Simulation summary

Compound & Symmetry & Case & Method & Ir isomer shift relative to Ir metal [mm/s] \\
\hline
yttrium iridium phosphide (YIrP) & I4$_{1}$md, tetragonal & Mössbauer hyperfine parameters of 193Ir & DFT (r2SCAN) & 0.73 \\
Li2IrPdN & P4/mmm & 193Ir Mössbauer spectrum & DFT (r2SCAN) & 0.91 \\
cerium iridium hydride (CeIrH$_{4}$) & C2/c, monoclinic & Mössbauer hyperfine parameters of 193Ir & DFT (r2SCAN) & 1.18 \\
intermetallic La$_{2}$IrAu$_{3}$Al$_{4}$ & P-4m2, tetragonal & Mössbauer hyperfine parameters of 193Ir & DFT (r2SCAN) & 0.54 \\